DFT results

[DFT (r2SCAN)] orthorhombic AgK7O4 (space group Imm2): cell volume per atom = 23.8 Å³ per atom
[DFT (r2SCAN)] Rb2MoWCl12 (space group R-3m), +4.5% biaxial strain in the (0001) plane, other dimensions held: magnetization M = 0.12 μB/atom
[hybrid DFT (HSE06)] hexagonal La2Se2HF (space group P-6m2): heat of formation = -2.48 eV/atom
[r2SCAN+SOC] tetragonal CuPdV2 (space group P4/mmm): cell volume per atom = 13.1 Å³ per atom